## ZnO (F-43m)
r²SCAN+rVV10 results
bulk modulus B0: 154 GPa
experiment: ZnO (wurtzite, P63mc): bulk modulus = 142.6 GPa

## rhombohedral GeSb2O6 (R3)
PBEsol results
bulk modulus B0: 70 GPa

## half-Heusler NiLuSb (F-43m)
PBE results
bulk modulus B0: 95 GPa

## orthorhombic Ga2Cr3Ta3 (Pmm2)
PET-OMat-S (machine-learned potential) results
bulk modulus B0: 174 GPa